First-principles data

Within PBEsol ΔSCF on r2SCAN+rVV10 geometries, a surface Zn atom (bonded to 4 O; 1.2 Å below the adsorbate-free surface's top heavy atom) beside intact adsorbed trisilylamine on (0001) face of wurtzite-structure ZnO after hydroxylation, carrying 5.6 OH bridges per nm² (adsorbate coverage of 0.92 per nm²) (remark: its lab check passed, but had no case like this; the slab has an unscreened polarization field; the slab's own field lowers the top's lines by roughly 0.2 eV against the substrate's; at best metastable, as a reacted form is lower; a bond of the surface opens) is found to have a ΔBE(Zn 2p3/2) vs. the substrate peak of 0.46 eV.